Task: estimate the HSE06-D3(BJ)//r²SCAN+rVV10 result for a neutral Sb atom on N's site in H-covered AlN(0001) (H on three of every four top atoms, 1.00 nm² cell) (remark: r2SCAN+rVV10 missed its lab check; includes a rearrangement of the surface; other bonds change too).
Answer: segregation energy from the sixth atomic layer to the second atomic layer (negative if favourable) -5.76 eV

Q: What does r²SCAN+rVV10 give for a neutral S atom on N's site in clean InN(0001)-2×2 with In adatoms (1.30 nm² cell) (remark: this method missed its lab check; the polar slab has an unscreened field)?
A: The segregation energy from the sixth atomic layer to the second atomic layer (negative if favourable) is -1.15 eV and the segregation energy from the sixth atomic layer to the fourth atomic layer (negative if favourable) is -0.30 eV.